* clean W(110) vs. a-Si3N4 bearing 4.3 NH2/nm² and 4.3 NH/nm², initial uptake of MoCl5 after the inhibitor trichloro(propyl)silane (100 Pa; a layer with a one-molecule gap in each cell wherever it stays), precursor at 10 Pa: transition-state theory on rev-vdW-DF2//r²SCAN+rVV10 (no better than guessing on published processes) (remark: this method missed its lab check on sticking probabilities; first steps on ideal surfaces, not a film's selectivity; one patch of a glass that a learned potential made; the slab has a lower form; this approach missed its lab check on selectivity; uptake on Si3N4 is rough; uptake on W(110) is rough) log10[uptake rate on W(110) / uptake rate on Si3N4] at 250 °C 12.4
* gas-phase reaction ZnH(NMe2) → ZnH2 + MeN=CH2: r²SCAN-D4//PBE0-D3(BJ) (remark: not checked against measurements) ΔH‡ (298 K), one step 157.5 kJ mol⁻¹
* H/diamond(111) (one H on each outermost C), band of the torsion of CH3 bonded to Si (2 modes per cell) at the reacting site after the step C-H* + SiMe3(NMe2) → C-SiMe3* + HNMe2, 0.9 nm² cell: rev-vdW-DF2 (remark: not checked against measurements; the product may have lower forms; less sure, as it couples to atoms that were held) absolute IR intensity A per cell (E-field perpendicular to the surface) 0.0 km/mol
* bare (111)-oriented aluminum surface, reacted ZnEt2 (split into C2H5Zn (on Al) and C2H5 (on Al)), coverage 0.91 per nm²: r²SCAN on r²SCAN+rVV10 geometries (remark: other products may be lower) work function of the adsorbate-covered surface 4.20 eV
* Ca3Ga5 (Cmcm, No. 63), r2SCAN structure, axes a < b < c: r²SCAN + spin-orbit coupling + Boltzmann transport with a constant mean free path (remark: the same calculation in r2SCAN missed its lab check; so anisotropic that a polycrystal's value can lie far from the mean) single-band carrier concentration at 295 K from the absolute value of the mean R_H 1.28 ×10²² cm⁻³, Hall mobility per nanometre of carrier mean free path (T = 295 K) 1.50 cm²/(V s)
* splitting of a free RhBr4 molecule into neutral RhBr3 and Br fragments: PBE0-D3(BJ)//ωB97X-D3(BJ) (remark: not checked against measurements; a ground state's spin is unsure) 0 K bond dissociation energy 1.79 eV
* diamond-cubic germanium (Fd-3m, No. 227), Mg at a substitutional site (MgGe): DD-RSH-CAM (remark: a further charge may be stable; a charge may not be stable; this method missed its lab check) lowest stable charge state -2 e
* O interstitial in a TiN(001)/monoclinic ZrO2(010)/TiN(001) stack, 4.1 Å inside the electrode from interface 1, 9.2×10¹³ per cm²: LAK (remark: one site in one model; the defect moves or rebonds away from this site; only metastable here; only its sign was checked against measurements) ΔΦ_e, positive for increasing effective work function 0.02 eV
* one Na atom on free-standing monolayer 1H-MoS2 with a 21.8° tilt boundary of pentagons and heptagons, with S-S bonds: rev-vdW-DF2 on r²SCAN+rVV10 geometries (remark: the same calculation in r2SCAN+rVV10 missed its lab check) adsorption energy at the most stable site, relative to the isolated atom (positive = bound) 2.25 eV, transition-state energy relative to the isolated atom, for passage through the sheet 0.89 eV, energy at the most stable site relative to an adatom on the pristine sheet -1.06 eV, energy of the penetration transition state referenced to the adatom on the pristine sheet 2.08 eV
* TiN (titanium mononitride) (Fm-3m, No. 225), substitutional C on the N site at the coherent (111) twin boundary with the mirror plane on the cation layer: r²SCAN (remark: not checked against measurements; the reference site may not be converged) segregation energy at the site closest to the fault plane (negative = bound) 0.082 eV, segregation energy at the lowest-energy site near the fault (negative = bound) -0.021 eV, Δγ per 1% of sites (dilute random solution estimate) 3.9 mJ/m²
* amorphous InGaZnO4 of low density (5.53 g/cm³), O atom (bonded to 1 In, 1 Ga and 2 Zn at 1.85 to 2.41 Å), defect-free, quenched sample 2: r²SCAN (remark: such values missed their lab check; a learned potential made the glass) ¹⁷O quadrupole coupling constant (C_Q) 3.90 MHz, electric field gradient asymmetry parameter 0.72
* amorphous Si3N4, reaction Si-N + H2S → Si-SH + H-N of one molecule with one Si-N bond, at one 1.65 Å bond picked as typical, with the attacked Si bonded to 4 N, and the leaving N to 2 Si at an angle of 129° to the bond: transition-state theory on r²SCAN+rVV10 (remark: not checked against measurements; a learned potential made the glass; other bonds change too; the highest of 2 saddles; the attacked bond doesn't fully break; the search may have missed a lower form; no tunnelling or back reaction) log10 of the pre-exponential factor in s⁻¹ at 25 °C, including the zero-point contribution 13.0, log10(k/s⁻¹) at 400 °C, with the molecule already next to the bond 7.4, log₁₀ of the pseudo-first-order rate constant per bond in s⁻¹, in equilibrium with gas at 1 bar and 400 °C -32.8, log10 of the pre-exponential factor in s⁻¹ at 400 °C, including the zero-point contribution 12.8, log10(k/s⁻¹) at 900 °C, with the molecule already next to the bond 9.6, log₁₀ of the pseudo-first-order rate constant per bond in s⁻¹, in equilibrium with gas at 1 bar and 900 °C -17.2
* layered hexagonal (held flat) Al0.67Sc0.33N with Zn on 6.25% of the cation sites and compensating vacancies on 2.08% of the N sites, stress-free, one quasi-random Al29Sc16Zn3N47 cell: r²SCAN+rVV10 effective CN of N 4.6, mean N bond length 2.016 angstrom
* α-quartz silicon dioxide (P3221, No. 154), complex formed by a N substitutional on O and Cu in an interstitial position (N_O–Cu_i), charge +1, spin 1/2, about C1 symmetry, nucleus: Cu with 1 N at 1.82 Å and 3 O at 1.93 to 2.31 Å, part of the defect and with the most spin: PBEsol on HSE06 geometries (remark: not checked against measurements) C_Q(⁶³Cu) -45.4 MHz
* the reaction CH3CCHC* → CH2CCHC* + H* on Co(0001): harmonic transition-state theory on rev-vdW-DF2 (remark: this method missed its lab check on barriers) log10 of the forward rate constant in s⁻¹ at 200 °C 9.3, log10 of the forward rate constant in s⁻¹ at 300 °C 9.9, log10 of the forward rate constant in s⁻¹ at 400 °C 10.3, common logarithm of the rate constant of the back reaction in s⁻¹ per site, at 300 °C and unit coverages 9.0
* reaction Ti(CH3)Cl3* + H* → TiCl3* + CH4* on Si-terminated C54-TiSi2(111): RPBE//rev-vdW-DF2 reaction barrier referenced to the separately adsorbed reactants 1.05 eV